We ran HSE06 on r2SCAN geometries on a Ga atom (bonded to 4 O; 3.14 Å from the defect) at interstitial H (charge -1; as a hydroxyl; nearest metals Zn at 2.6 Å, Zn at 2.6 Å, In at 2.7 Å, Ga at 2.8 Å and Ga at 3.1 Å) in low-density a-InGaZnO$_{4}$ model with ρ = 4.75 g·cm⁻³ (remark: such values missed their lab check; a learned potential made the glass; metals trap two of the electrons, and in HSE06 such forms are almost never as stable as charge +1) and found that its ⁷¹Ga quadrupole coupling C_Q (eQV_zz/h) is -16.3 MHz. When a Ga atom (bonded to 5 O at 1.84 to 2.07 Å) in Ga$_{2}$O$_{3}$ in the amorphous state (defect-free, quenched sample 3) is calculated with HSE06 on r2SCAN geometries (remark: such values missed their lab check; a learned potential made the glass), the ⁷¹Ga quadrupole coupling C_Q (eQV_zz/h) is -20.6 MHz.